Computed values

Ge, Nb substitutional, at the measured lattice, charge -1, spin 1, about Td symmetry, nucleus: Ge with 3 Ge at 2.44 Å and 1 Nb at 2.53 Å, 2.53 Å from the atom with the most spin, mean of 4 alike / r²SCAN on HSE06 geometries (remark: a mean over unlike nuclei or directions; the isotropic part lacks core polarization) / isotropic ⁷³Ge hyperfine constant: 14.0 MHz / ⁷³Ge anisotropic hf coupling A_aniso (A∥ = A_iso + 2A_aniso): 0.39 MHz